{"formula": "AsOF", "sg": "Cc", "case": "at 8 GPa", "xc": "r2SCAN+D3(BJ)", "calculated band gap [eV]": 4.4}
{"formula": "tetragonal In4RhLa2Ge2", "sg": "I4/mmm", "xc": "HSE", "calculated band gap [eV]": 0.0}
{"formula": "cubic IrMn2", "sg": "Fd-3m", "xc": "HSE", "calculated band gap [eV]": 0.0}
{"formula": "tetragonal AlAu2BSe4", "sg": "I-4", "case": "on the lattice of Ag2AlBSe4", "xc": "PBE0", "calculated band gap [eV]": 1.9}